Calculated properties

Within PBEsol + transition-state theory with r²SCAN vibrations, a Ni interstitial in dinickel silicide [Pnma] (remark: the same calculation in r2SCAN missed its lab check on diffusion in compounds) is found to have a log10 of the defect's own diffusion coefficient in cm²/s at 300 °C (along b) of -4.9.